{"formula": "silicon on the Al sublattice at the Σ3 (111)[11̄0] symmetric tilt grain boundary in NiAl with the CsCl structure", "case": "1.76 solute atoms per nm²", "xc": "r2SCAN meta-GGA", "minimum Si-Ni distance [Å]": 2.33, "minimum Si-Al distance [Å]": 2.89, "silicon solute charge by Bader partitioning [e]": 0.26, "segregation-induced normal expansion of the grain boundary, relative to the undecorated boundary [Å]": -0.01}
{"formula": "hydroxylated monoclinic ZrO2(-111), with 4.5 bridging OH per nm²", "case": "reaction C4H12NOSi* + H2 → C4H13NOSi + H* at a full inhibitor layer of bis(dimethylamino)dimethylsilane (bound by SiMe2(NMe2)2 + H* → SiC4H12N* + C2H7N; 2.3 per nm²), 1.33 nm² cell, gas at 10 Pa", "xc": "transition-state theory on r2SCAN+rVV10", "remark": "this method missed its lab check on layers' densities and losses; other bonds change too; with estimated vibrations", "Arrhenius activation energy of the gaseous product's desorption step, 250 °C [eV]": 1.18, "log10 of the pre-exponential factor for product desorption in s⁻¹ at 250 °C": 21.2, "log10 of the rate coefficient for desorption of the gaseous product in s⁻¹ at 250 °C": 9.8}
{"formula": "cyclo[CCCH2CCHCHCHCH] adsorbed on Al/Ir-terminated IrAl(110)", "xc": "rev-vdW-DF2", "remark": "this method missed its lab check", "formation energy referenced to gas-phase CH₄ and H₂ [eV]": 9.56}
{"formula": "initially pristine wurtzite ZnO(101̄0) with HBr adsorbed at 0.7 nm⁻²", "case": "1.34 nm² cell", "xc": "r2SCAN+rVV10", "Bader charge state (average net charge) of newly added H attached to 1 O [e]": 0.59, "mean H-O bond length for added H bonded to 1 O [Å]": 0.966}
{"formula": "amorphous In-Ga-Zn oxide (In:Ga:Zn = 1:2:1)", "case": "Ga atom (bonded to 5 O and 1 H; to 5 O without the defect; 1.86 Å from the defect) at interstitial H (charge -1; as H on metal; nearest metals Zn at 1.7 Å, Ga at 1.9 Å, Ga at 2.5 Å, Ga at 2.8 Å and Zn at 3.1 Å)", "xc": "r2SCAN meta-GGA", "remark": "such values missed their lab check; a learned potential made the glass; usually not the lowest form at this charge; includes a lasting rearrangement of the glass", "NQCC C_Q for Ga-71 [MHz]": -17.0, "asymmetry parameter η of the electric field gradient tensor": 0.52}
{"formula": "transition state in the aqueous oxidation of the Ge-H bond of GeH(SiH3)(OH)-H (a cluster model of SiGe) by H2O2", "case": "3 further explicit waters, etchant at 1 mol/L, one-step oxidation; at this point: Ge-O forms, H-O forms, Ge-H breaks, O-O breaks and 4 H transfers", "xc": "ωB97M-V/SMD//B3LYP-D4", "remark": "probably too high, as this functional overestimates saddles with a long O-O bond", "WBI(Ge–H_leaving)": 0.59, "IAO charge on the central Ge atom [e]": 0.72, "IAO charge q(H) of the leaving atom [e]": 0.02, "Ge-O Wiberg bond order (forming bond)": 0.12}
{"formula": "amorphous In-Ga-Zn oxide (In:Ga:Zn = 5:1:3)", "case": "O atom (bonded to 3 In and 1 Zn at 1.93 to 2.21 Å), defect-free, quenched sample 1", "xc": "LAK on r2SCAN geometries", "remark": "such values missed their lab check; a learned potential made the glass", "¹⁷O QCC (C_Q) [MHz]": 2.82}
{"formula": "amorphous multicomponent oxide with In, Ga and Zn cations in a mole ratio of 2:2:1", "case": "O atom (bonded to 1 In and 2 Ga; 3.98 Å from the defect) at interstitial H (charge -1; as a hydroxyl; nearest metals Zn at 2.5 Å, Ga at 2.5 Å, In at 2.8 Å, Zn at 2.8 Å and In at 3.0 Å)", "xc": "r2SCAN meta-GGA", "remark": "not checked against measurements; a learned potential made the glass; metals trap two of the electrons, and in HSE06 such forms are almost never as stable as charge +1; without the cell's charged background, about 0.2 eV higher per unit of positive charge; with the core hole its sign may differ", "ΔEB(O 1s, initial state) with respect to the pristine-film O average [eV]": 0.11, "initial-state contribution to the O 1s binding energy shift, referenced to the same atom with no defect present [eV]": 0.16}